First-principles data

| Crystal | Symmetry | Functional | Result |
|---|---|---|---|
| SnZn$_{2}$Rh$_{3}$ | P-3m1 | PBEsol+SOC | energy below which phonons contribute half of the electrical resistivity at 77 K 14 meV |
| LiMoO2 | R-3m | r²SCAN+U and HSE06 | centre of the most intense infrared absorption band 422 cm-1; I$_{IR}$ of the strongest band 1573 km/mol; combined IR intensity of all vibrational modes 2663 km/mol; highest LO frequency of the IR-active modes 651 cm-1 |
| ZnMnF6 | P-31c | r²SCAN+U | single-axis rms displacement u$_{rms}$ (Zn, 0 K) 0.043 Å; single-axis rms displacement u$_{rms}$ (Mn, 0 K) 0.037 Å; single-axis rms displacement u$_{rms}$ (F, 0 K) 0.061 Å |
| ordered Ba$_{0.25}$Sr$_{0.75}$CoO$_{3}$ | P1 | r²SCAN+U and PBEsol+U | static relative permittivity 17.6 |